First-principles data

bare m-ZrO$_2$($\bar{1}$11) surface, surface Zr atom (bonded to 6 O, and to Cl of the adsorbate; 1.0 Å below the adsorbate-free surface's top heavy atom; one of 2 alike) beside intact adsorbed MoO2Cl2, adsorbed at a surface density of 0.75 × 10¹⁴ per cm² / HSE06 ΔSCF on r2SCAN+rVV10 geometries (remark: its lab check passed, but had no case like this; its calibration, in a metal, may not carry over; at best metastable, as a reacted form is lower; less sure for a transition metal in a compound) / core-level Zr 3d5/2 binding energy (from the vacuum level of the adsorbate-free surface, calibrated to one measured line): 186.84 eV
α-quartz SiO2(0001) with 9.7 geminal silanols per nm², Zr atom (in C8H25N4Zr; bonded to 4 N, and to O of the surface) of reacted Zr(NMe2)4 (turned into C8H25N4Zr (with H from the slab, on O)), coverage 0.70 per nm² / HSE06 ΔSCF on r2SCAN+rVV10 geometries (remark: its lab check passed, but had no case like this; its calibration, in a metal, may not carry over; other products may be lower; less sure for a transition metal in a compound) / core-level Zr 3d5/2 binding energy (from the vacuum level of the adsorbate-free surface, calibrated to one measured line): 185.61 eV